Q: What does r²SCAN give for a neutral Fe vacancy in Fe5Al8 in I-43m (site 12e at 0.36 0 0, Fe-rich) (remark: ends as Al on Fe's site beside a vacancy of Al)?
A: The change in net magnetic moment is 3.1 Bohr magnetons.

Q: What does r²SCAN give for a neutral missing Y atom in Y₃Mg₃PdGa₂ in P6̄2m (under yttrium-rich conditions) (remark: ends as Mg on Y's site beside a vacancy of Mg)?
A: The change in net magnetic moment is 0.0 Bohr magnetons.

Q: What does r²SCAN give for a neutral missing Ge atom in pyrite-type GeN₂ (under germanium-rich conditions)?
A: The change in net magnetic moment is 0.0 Bohr magnetons.

Task: estimate the r²SCAN result for a neutral Hf vacancy in HfNiAl in P-62m (Hf-rich) (remark: ends as Ni on Hf's site beside a vacancy of Ni).
Answer: change in net magnetic moment 0.0 Bohr magnetons

Task: estimate the r²SCAN result for a neutral missing Ti atom in NiTi₃S₆ in P3̄1c (2b lattice site, (x, y, z) = (0, 0, 0), Ti-rich chemical potential limit) (remark: ends as Ni on Ti's site, 4.4 Å from a vacancy of Ni).
Answer: change in net magnetic moment -0.8 Bohr magnetons

Task: estimate the r²SCAN result for a neutral Mo vacancy in Mo3Al2C in P4132 (Mo-rich) (remark: ends as Al on Mo's site, 4.8 Å from a vacancy of Al).
Answer: change in net magnetic moment 0.0 Bohr magnetons

Task: estimate the r²SCAN result for a neutral missing Ga atom in Mn₂VGa in Fm3̄m (under gallium-rich conditions) (remark: ends as V on Ga's site beside a vacancy of V).
Answer: change in net magnetic moment 0.2 Bohr magnetons

Task: estimate the r²SCAN result for a neutral missing Ga atom in Ga₂GeO₄ in Ama2 (under gallium-rich conditions) (remark: ends as Ge on Ga's site beside a vacancy of Ge).
Answer: change in net magnetic moment 1 Bohr magnetons